RaPdCd in P-62m, #189 | GGA-PBE | formation energy: -0.42 eV/atom
LaMg3NiIn in Cmcm | r²SCAN | formation energy: -0.27 eV/atom
TiGe2O6 in R3, #146, spin polarisation off | r2SCAN+rVV10 | formation energy: -2.26 eV/atom
Ca2Bi in I4/mmm, #139 | r2SCAN+rVV10 | formation energy: -0.94 eV/atom
AgScO2 in P63/mmc, #194 | r²SCAN | formation energy: -2.50 eV/atom
Sc2NF2 in P-3m1, #164 | GGA-PBE | formation energy: -2.87 eV/atom
CsLuCdTe3 in Cmcm | r2SCAN+rVV10 | formation energy: -1.25 eV/atom
BaAg4As2 in R-3m, #166 | r²SCAN | formation energy: -0.40 eV/atom